{"formula": "4H-SiC slab with SiO2-covered polar surfaces", "case": "C atom (bonded to 4 Si at 1.85 to 2.14 Å; 3.0 Å from the defect's centre; 3.9 Å into the 4H-SiC from the interface at the Si face (0001) of 4H-SiC) at a C vacancy (charge -2; 6.4 Å into the 4H-SiC from the interface at the Si face (0001) of 4H-SiC) in a stack", "xc": "HSE06", "remark": "one small model of the interface", "ground-state C partial charge from intrinsic atomic orbitals [e]": -1.07}